DFT results

formula & space group & case & theory & Pt magnetic moment [μB] & defect relaxation volume [Å^3] & shortest platinum-vanadium distance [Å] & shortest platinum-aluminum distance [Å] \\
\hline
V2AlC (vanadium aluminum carbide) & P63/mmc, no. 194 & Pt_C defect & r²SCAN & 0 & 22.2 & 2.25 & 2.68 \\